{"formula": "shandite-type Pd3Tl2S2", "case": "neutral S monovacancy (VS), 28-atom cell, from the pure elements", "xc": "r2SCAN meta-GGA", "E_f [eV]": 2.2}
{"formula": "orthorhombic Nb14WPt", "sg": "No. 65", "case": "neutral Nb monovacancy (VNb) (site 2 of 6), 32-atom cell, from the pure elements", "xc": "GGA-PBEsol", "E_f [eV]": 3.0}
{"formula": "cubic CaPd7", "sg": "No. 225", "case": "neutral Pd monovacancy (VPd) (next to 12 Pd), 32-atom cell, Pd-rich", "xc": "HSE06 hybrid DFT", "remark": "doubtful: it includes the strain energy of another functional's geometry", "E_f [eV]": 2.0}
{"formula": "triclinic ordered In0.5Ga0.5S0.25Se0.75", "sg": "No. 1", "case": "neutral Se monovacancy (VSe) (site 4 of 6), 32-atom cell, from the pure elements", "xc": "HSE06+D3(BJ)", "remark": "doubtful: it includes the strain energy of another functional's geometry", "E_f [eV]": 2.9}
{"formula": "trigonal Au4AgCu2Sn5", "sg": "No. 156", "case": "neutral Ag-on-Sn antisite defect (AgSn) (site 5 of 5), 36-atom cell, from the pure elements", "xc": "MACE-MPA-0 (machine-learned potential)", "E_f [eV]": 0.6}
{"formula": "monoclinic Sc4SiAsS2", "sg": "No. 10", "case": "neutral Si monovacancy (VSi), 32-atom cell, from the pure elements", "xc": "PET-OMat-S (machine-learned potential)", "E_f [eV]": 1.6}
{"formula": "Al5As4Sb", "sg": "Cm", "case": "neutral Sb vacancy, 50-atom cell, from the pure elements", "xc": "GGA-PBEsol", "E_f [eV]": 2.8}
{"formula": "Sr2CaAu2", "sg": "P4/mbm", "case": "neutral Au vacancy, 40-atom cell, from the pure elements", "xc": "GGA-PBEsol", "E_f [eV]": 1.6}